DFT results

r2SCAN run on Sc2CdS4 thiospinel, temperature: 300, carriers: electrons, doping: 19 finished: deformation potential constant E1 for electrons = 1.4 eV, high-frequency dielectric constant used as input to AMSET = 6.5, static relative permittivity supplied to AMSET = 14.8, effective energy of the polar optical phonons = 41 meV, P-wave modulus (AMSET input) = 113 GPa